Calculated properties

At the r2SCAN+SOC level, Bi_Hf (next to 3 C and 3 N) in ZrHf2CN2 [P3m1] (substitution level 1/8) (remark: doubtful: it includes the strain energy of another functional's geometry) shows a ΔE_sub of 7.59 eV.

At the DFT-PBEsol level, Pb_Al (next to 5 Al and 6 Cu) in CuAl [P-1] (substitution level 1/15) shows a ΔE_sub of 1.61 eV.